Sn in the symmetric tilt Σ3(111)/[1-10] GB of fcc Rh, Γ = 1/0.75 atoms/nm² by RPBE (remark: the same calculation in r2SCAN missed its lab check) -> segregation energy from a substitutional site in bulk Rh (negative if bound) (most stable site) -0.03 eV